DFT results

Within DFT-r2SCAN, a Zn atom (neighbours O at 1.83, 1.86 and 2.00 Å; nearest metal Ga at 3.02 Å; 4.0 Å from the defect) at an O vacancy (charge +1; the missing O was bonded to 1 Ga and 2 Zn; nearest metals Ga at 1.6 Å, Zn at 2.0 Å, Zn at 2.4 Å, Ga at 2.7 Å and Ga at 2.7 Å) in amorphous InGaZnO4 (cooled at 270 K/ps) (remark: a learned potential made the glass; this form is never the stable one in HSE06) is found to have a s-orbital spin population in the atom's PAW sphere of 0.005 electrons, a spin-up minus spin-down p occupancy of the atom's PAW sphere of 0.002 electrons and a local d spin magnetization in the PAW sphere of 0.000 electrons.